Relaxed structures from a DFT study of the ligand transfer F* + SnCl4 → Cl* + SnFCl3, which hands Cl to a top Zn atom (originally bonded to 4 F and 1 O) on fluorinated wurtzite ZnO(10-10), with 11.9 F per nm²

They can include metastable forms and reference structures, such as a clean host or a free molecule. Learned potentials proposed many of the starting structures, and made any amorphous part.

A slab (Cl4F32O48SnZn64), relaxed in r2SCAN+rVV10 with the first 72 atoms held:
149
Lattice="12.232 0 0 -5.4269 10.9622 0 0 0 32.5" pbc="T T F"
F 7.604 2.604 6
F 3.189 5.344 6
F -1.225 8.085 6
F 6.592 10.825 6
F 5.708 0.108 6.566
F 1.293 2.848 6.566
F 9.11 5.589 6.566
F 4.696 8.329 6.566
Zn 0.763 1.065 7.164
Zn 8.58 3.806 7.164
Zn 4.166 6.546 7.164
Zn -0.249 9.287 7.164
Zn 6.806 1.475 7.353
Zn 2.391 4.216 7.353
Zn -2.023 6.957 7.353
Zn 5.794 9.697 7.353
O 2.419 0.333 7.753
O 10.237 3.073 7.753
O 5.822 5.814 7.753
O 1.407 8.554 7.753
F 8.484 0.379 7.923
F 4.069 3.119 7.923
F -0.345 5.86 7.923
F 7.472 8.6 7.923
O 11.643 0.29 8.563
Zn 10.093 1.431 8.645
O 7.228 3.031 8.563
Zn 5.678 4.171 8.645
O 2.813 5.771 8.563
Zn 1.264 6.912 8.645
O -1.601 8.512 8.563
Zn -3.151 9.652 8.645
Zn 3.641 1.34 8.679
Zn -0.774 4.081 8.679
Zn 7.043 6.822 8.679
Zn 2.629 9.562 8.679
F 5.519 0.695 8.988
F 1.105 3.436 8.988
F 8.922 6.176 8.988
F 4.507 8.917 8.988
Zn 12.2 0.006 10.413
Zn 7.785 2.747 10.413
Zn 3.371 5.487 10.413
Zn -1.044 8.228 10.413
O 9.46 1.704 10.505
O 5.045 4.444 10.505
O 0.63 7.185 10.505
O -3.784 9.925 10.505
O 3.331 1.725 10.573
O -1.083 4.466 10.573
O 6.734 7.206 10.573
O 2.319 9.947 10.573
Zn 6.114 0.017 10.766
Zn 1.699 2.757 10.766
Zn -2.716 5.498 10.766
Zn 5.102 8.238 10.766
Zn 9.171 0.023 11.44
Zn 10.832 2.724 11.447
Zn 4.756 2.763 11.44
Zn 0.342 5.504 11.44
Zn 6.417 5.465 11.447
Zn -4.073 8.244 11.44
Zn 2.002 8.205 11.447
Zn -2.412 10.946 11.447
O 0.27 1.677 11.48
O 6.446 1.766 11.519
O 8.087 4.417 11.48
O 2.031 4.507 11.519
O -2.384 7.247 11.519
O 3.673 7.158 11.48
O -0.742 9.898 11.48
O 5.433 9.988 11.519
O 2.473 0.265 13.33
O 8.667 0.386 13.318
Zn 0.777 1.289 13.342
O 10.307 3.028 13.34
O 4.248 3.14 13.288
Zn 8.654 4.099 13.34
O 5.889 5.8 13.339
O -0.197 5.876 13.305
Zn 4.198 6.813 13.337
O 7.681 8.622 13.32
Zn -0.232 9.505 13.344
Zn 6.997 1.412 13.369
Zn 2.556 4.13 13.367
Zn -1.843 6.952 13.416
O 1.471 8.514 13.36
Zn 5.975 9.617 13.378
Zn 3.921 1.37 13.966
Zn -0.492 4.115 14.048
Zn 7.335 6.858 14.056
Zn 2.884 9.618 14.083
O 5.544 0.306 14.167
O 1.125 3.049 14.174
O 8.979 5.842 14.223
O 4.513 8.563 14.21
O 11.645 0.322 14.346
O 7.286 3.094 14.267
O 2.796 5.838 14.262
Zn 5.612 4.1 14.383
Zn 1.112 6.85 14.434
Zn 9.979 1.387 14.452
O -1.498 8.57 14.508
Zn -3.214 9.587 14.461
F 3.307 1.96 15.729
F 6.746 7.645 15.797
F -1.12 4.703 15.852
F 2.309 10.398 15.885
Zn 5.802 0.029 16.046
Zn 1.449 2.591 16.056
Zn 3.429 5.462 16.051
Zn 9.255 5.457 16.143
Zn 4.819 8.18 16.093
Zn 0.007 0 16.207
Zn 7.838 2.897 16.168
O 4.978 4.385 16.184
O 9.38 1.755 16.283
O 0.609 7.02 16.314
O -3.768 9.943 16.295
F 6.065 1.909 16.499
Zn -0.88 8.275 16.45
F 1.804 4.413 16.702
F 5.081 9.997 16.796
O 7.857 4.586 16.949
F -2.609 7.271 16.851
O 0.21 1.671 17.043
O 3.857 6.986 17.099
O -0.704 10.095 17.309
Zn 4.517 2.893 17.413
Zn 7.95 8.318 17.439
Zn 8.839 0.227 17.497
Zn 0.121 5.459 17.482
Zn 6.203 5.286 17.601
Zn 10.788 2.341 17.663
Zn 2.121 7.318 17.712
Zn -2.611 10.761 17.809
F 1.902 9.194 18.027
F 3.221 1.679 18.131
F 6.779 7.026 18.238
F -0.539 7.942 18.643
Cl -1.429 4.353 18.706
F 10.107 0.898 18.771
F 5.322 4.001 18.765
F 1.413 5.976 18.831
F -3.646 9.466 18.824
Cl 7.043 0.852 18.969
Sn 0.244 9.712 19.206
Cl -1.512 10.76 20.333
Cl 1.413 8.788 20.98

A slab (ClF31O48Zn64), relaxed in r2SCAN+rVV10 with the first 72 atoms held:
144
Lattice="12.232 0 0 -5.4269 10.9622 0 0 0 32.5" pbc="T T F"
F 7.604 2.604 6
F 3.189 5.344 6
F -1.225 8.085 6
F 6.592 10.825 6
F 5.708 0.108 6.566
F 1.293 2.848 6.566
F 9.11 5.589 6.566
F 4.696 8.329 6.566
Zn 0.763 1.065 7.164
Zn 8.58 3.806 7.164
Zn 4.166 6.546 7.164
Zn -0.249 9.287 7.164
Zn 6.806 1.475 7.353
Zn 2.391 4.216 7.353
Zn -2.023 6.957 7.353
Zn 5.794 9.697 7.353
O 2.419 0.333 7.753
O 10.237 3.073 7.753
O 5.822 5.814 7.753
O 1.407 8.554 7.753
F 8.484 0.379 7.923
F 4.069 3.119 7.923
F -0.345 5.86 7.923
F 7.472 8.6 7.923
O 11.643 0.29 8.563
Zn 10.093 1.431 8.645
O 7.228 3.031 8.563
Zn 5.678 4.171 8.645
O 2.813 5.771 8.563
Zn 1.264 6.912 8.645
O -1.601 8.512 8.563
Zn -3.151 9.652 8.645
Zn 3.641 1.34 8.679
Zn -0.774 4.081 8.679
Zn 7.043 6.822 8.679
Zn 2.629 9.562 8.679
F 5.519 0.695 8.988
F 1.105 3.436 8.988
F 8.922 6.176 8.988
F 4.507 8.917 8.988
Zn 12.2 0.006 10.413
Zn 7.785 2.747 10.413
Zn 3.371 5.487 10.413
Zn -1.044 8.228 10.413
O 9.46 1.704 10.505
O 5.045 4.444 10.505
O 0.63 7.185 10.505
O -3.784 9.925 10.505
O 3.331 1.725 10.573
O -1.083 4.466 10.573
O 6.734 7.206 10.573
O 2.319 9.947 10.573
Zn 6.114 0.017 10.766
Zn 1.699 2.757 10.766
Zn -2.716 5.498 10.766
Zn 5.102 8.238 10.766
Zn 9.171 0.023 11.44
Zn 10.832 2.724 11.447
Zn 4.756 2.763 11.44
Zn 0.342 5.504 11.44
Zn 6.417 5.465 11.447
Zn -4.073 8.244 11.44
Zn 2.002 8.205 11.447
Zn -2.412 10.946 11.447
O 0.27 1.677 11.48
O 6.446 1.766 11.519
O 8.087 4.417 11.48
O 2.031 4.507 11.519
O -2.384 7.247 11.519
O 3.673 7.158 11.48
O -0.742 9.898 11.48
O 5.433 9.988 11.519
O 2.48 0.294 13.341
O 8.663 0.387 13.309
Zn 0.797 1.329 13.347
O 10.298 3.032 13.344
O 4.248 3.13 13.308
O 5.893 5.776 13.345
O -0.164 5.872 13.31
Zn 4.206 6.802 13.344
O 1.466 8.519 13.338
O 7.658 8.602 13.31
Zn -0.216 9.553 13.347
Zn 6.985 1.406 13.374
Zn 8.614 4.069 13.351
Zn 2.572 4.151 13.375
Zn -1.842 6.892 13.376
Zn 5.984 9.629 13.372
Zn 2.906 9.594 14.042
Zn 3.909 1.381 14.056
Zn -0.504 4.121 14.05
Zn 7.34 6.843 14.057
O 5.547 0.343 14.214
O 1.134 3.084 14.207
O 8.977 5.81 14.229
O 4.544 8.56 14.196
O 11.675 0.335 14.333
O 7.258 3.071 14.327
O 2.843 5.82 14.331
O -1.567 8.559 14.335
Zn 9.996 1.367 14.423
Zn 5.584 4.107 14.424
Zn 1.167 6.855 14.42
Zn -3.246 9.591 14.423
F 3.295 2.042 15.834
F 6.742 7.533 15.826
F 2.298 10.235 15.831
F -1.053 4.759 15.857
Zn 1.419 2.722 16.104
Zn 9.3 5.434 16.139
Zn 4.863 8.18 16.084
Zn 0.422 10.932 16.107
Zn 0.082 0.063 16.188
Zn 7.886 2.804 16.187
Zn 3.471 5.546 16.186
Zn -0.934 8.295 16.19
O 9.417 1.64 16.271
O 5.002 4.389 16.263
O 0.626 7.165 16.271
O -3.802 9.883 16.271
F 6.273 1.742 16.884
F 1.842 4.498 16.886
F -2.548 7.233 16.874
F 5.269 9.957 16.86
O 7.991 4.479 17.005
O 3.65 7.2 17.049
O 0.202 1.724 17.052
O -0.788 9.942 17.068
Zn 9.007 0.066 17.449
Zn 4.602 2.84 17.474
Zn 0.234 5.65 17.503
Zn 8.014 8.32 17.473
Zn 6.357 5.196 17.649
Zn 2.007 7.952 17.642
Zn 10.764 2.372 17.675
Zn -2.445 10.66 17.664
F 3.504 1.481 18.266
F 6.903 6.968 18.262
F 2.465 9.719 18.279
Cl -1.214 4.395 18.717
F 9.855 1.109 18.829
F 5.409 3.976 18.818
F 1.118 6.739 18.841
F -3.401 9.439 18.823
